{"formula": "gaseous GeF2Cl2", "xc": "PBE0-D3(BJ)", "magnitude of the dipole moment [D]": 1.28, "HOMO level [eV]": -10.16, "theoretical E_gap (HOMO-LUMO) [eV]": 7.96, "zero-point vibrational correction [kJ/mol]": 20.3, "standard molar entropy at 298 K [J/(mol K)]": 341, "strongest IR band position (harmonic) [1/cm]": 484}
{"formula": "gaseous AlH2(NiPr2)", "case": "name: (diisopropylamido)dihydridoaluminium", "xc": "ωB97M-V without VV10//ωB97X-D3(BJ)", "magnitude of the dipole moment [D]": 1.32}
{"formula": "gaseous Ru(C5H5)(CO)2I", "case": "from the crystal with space group P21/c, 4 formula units per primitive cell, an ordered model of a disordered crystal", "xc": "rev-vdW-DF2", "net dipole moment [D]": 5.96, "lowest harmonic frequency [1/cm]": 26, "mean Ru–I bond distance [angstrom]": 2.712, "mean Ru–C bond distance [angstrom]": 2.148}
{"formula": "gaseous GaH3(SMe2)", "xc": "PBE0-D3(BJ)", "magnitude of the dipole moment [D]": 4.32, "HOMO level [eV]": -7.64, "theoretical E_gap (HOMO-LUMO) [eV]": 7.25, "zero-point vibrational correction [kJ/mol]": 256.6, "standard molar entropy at 298 K [J/(mol K)]": 369, "strongest IR band position (harmonic) [1/cm]": 1940}
{"formula": "gaseous ZnH(OMe)", "case": "name: hydrido(methoxo)zinc", "xc": "ωB97M-V without VV10//ωB97X-D3(BJ)", "magnitude of the dipole moment [D]": 1.16}
{"formula": "isolated neutral As–Kr diatomic system", "case": "lowest state found, a positive value means Kr is the positive end of the dipole", "xc": "scalar-relativistic r²SCAN", "dipole moment function μ(R) at R = 0.7 Å [D]": 2.36, "dipole moment function μ(R) at R = 0.8 Å [D]": 2.62, "dipole moment function μ(R) at R = 0.9 Å [D]": 2.85, "dipole moment function μ(R) at R = 1 Å [D]": 3.07, "dipole moment function μ(R) at R = 1.1 Å [D]": 3.27, "dipole moment function μ(R) at R = 1.2 Å [D]": 3.46}
{"formula": "gaseous Ni(PF3)3", "case": "name: tris(trifluorophosphine)nickel", "xc": "ωB97M-V without VV10//ωB97X-D3(BJ)", "magnitude of the dipole moment [D]": 0.07}
{"formula": "isolated neutral S–Co diatomic system", "case": "lowest state found, a positive value means Co is the positive end of the dipole", "xc": "scalar-relativistic r²SCAN", "dipole moment function μ(R) at R = 1.8 Å [D]": 3.61}